Computed values

Within r²SCAN, Al8Pt4Sr4Li7 in R-3m is found to have a volume of 21.7 Å^3/atom.

Within r²SCAN, RaHfS3 in P63/mmc is found to have an electronic dielectric constant of 7.27.

Within r2SCAN+U, ULiF6 in R-3 is found to have a ΔHf of -3.65 eV/atom.

LaOs2Si2 in I4/mmm was studied in r²SCAN, where its volume equals 18.0 Å^3/atom.

ZrSiH in Cmcm was studied in r²SCAN, where its volume equals 12.4 Å^3/atom.

TlC2O2 in C2/m was studied in DD-r2SCANH with spin-orbit coupling, where its difference between the lowest direct and fundamental band gaps (E_dir − Eg) in DD-r2SCANH equals 0.00 eV.

Na2BeGeO4 in I-4 was studied in r²SCAN (remark: without LO-TO splitting), where its highest-frequency Γ mode without LO–TO splitting equals 803 cm⁻¹.

Sr2CaSi3P6 in I-42d was studied in HSE, where its calculated VBM–CBM gap equals 1.94 eV.

Within r²SCAN, SnPb2F6 in Pnma is found to have an electronic dielectric constant of 3.49.

Bi3Na2K in Pmmm was studied in r2SCAN+rVV10, from the optical spectrum, where its plasma frequency of the Drude term equals 5.93 eV.

Within r2SCAN+rVV10, Ca3Ga2Ge in Cmcm is found to have a ρ_calc of 3.63 g/cc, an energy relative to competing phases of 28 meV/atom, a cohesive energy Ec of 3.44 eV/atom and a DOS at EF of 0.42 per eV per atom.

Within r²SCAN, PtRuZr2 in Fm-3m is found to have a volume of 18.0 Å^3/atom.

Ti3Ag7Ga2 in P4/mmm was studied in r2SCAN+rVV10, where its volume equals 16.3 Å^3/atom.

PdSrH2 in P4_2/mmc was studied in r²SCAN, where its calculated VBM–CBM gap equals 0.00 eV.

Within r2SCAN+rVV10 with independent particles and HSE06's gap, at long wavelengths, RbBrCl4 in C2/m is found to have a long-wavelength birefringence in the independent-particle approximation of 0.645 and an independent-particle refractive index in the long-wavelength limit of 1.93.

Within r²SCAN, InLiSe in Aem2 is found to have an electron effective mass m* of 0.39 m_0.